DFT results

DFT (PBEsol) gives a neutral Ir vacancy defect in BaPtIrGe₂ (I4̄m2) (25-atom cell) a density of states within about 0.4 eV of the Fermi energy of 0.439 states/eV per atom. SOGGA11 predicts that Ti5VN3 (Cmmm) has a density of states within about 0.4 eV of the Fermi energy of 0.582 states/eV per atom. r2SCAN+SOC predicts that Pb substituting for In in Pd3Cu3In2 (Pmmm) (1 in 8) has a density of states within about 0.4 eV of the Fermi energy of 0.326 states/eV per atom. BEEF-vdW gives a neutral Al vacancy defect (14-fold site) in ZrCu₄Al₈ (Immm) (26-atom cell) a density of states within about 0.4 eV of the Fermi energy of 0.303 states/eV per atom. DFT (PBEsol) gives S replacing Cl in melanothallite (Cu₂OCl₂) (25% S) a density of states within about 0.4 eV of the Fermi energy of 0.590 states/eV per atom. HISS gives pyrite-type IrO₂ a density of states within about 0.4 eV of the Fermi energy of 0.525 states/eV per atom. r2SCAN+SOC predicts that YRh6Si4 (P-6m2) has a density of states within about 0.4 eV of the Fermi energy of 0.354 states/eV per atom. DFT (PBEsol) predicts that neutral Nb on the Zr site (site 1 of 3) in Zr₃Nb₃C₂N₄ (P4mm) (48-atom cell) has a density of states within about 0.4 eV of the Fermi energy of 0.371 states/eV per atom.